Q: What does r2SCAN give for TaPd12In3 intermetallic in No. 123?
A: The electrons per atom (filled shells, Ta 5d) is 3.6, the band centre from the Fermi level (filled shells, Ta 5d) is -3.44 eV, the electrons per atom (filled shells, Pd 4d) is 9.3, the band centre from the Fermi level (filled shells, Pd 4d) is -2.74 eV, the electrons per atom (filled shells, In 5s) is 1.1 and the band centre from the Fermi level (filled shells, In 5s) is -5.84 eV.

Task: estimate the r2SCAN result for Zr8Ta intermetallic in No. 139.
Answer: energy of formation 0.12 eV per atom

Q: What does r2SCAN give for the 119Sn nuclear gamma resonance (NGR) spectrum of nickel tin germanide Ni9Sn2Ge in No. 123?
A: The isomer shift against CaSnO3 or SnO2 (Sn) is 1.42 mm/s, the quadrupole splitting (Sn) is -0.08 mm/s, the field gradient Vzz (Sn) is 1.02 ×10²¹ V/m² and the field gradient's asymmetry (Sn) is 0.00.

Q: What does r2SCAN give for ordered Rb1.5K0.5AgH3 in No. 164?
A: The electron density of states mass is 2.0 m_e, the effective density of conduction states at 300 K is 6.9e+19 per cm³, the distance to the next conduction band is 1.10 eV, the hole mass is 4.9 m_e, the hole density of states mass is 10 m_e and the effective density of valence states at 300 K is 8e+20 per cm³.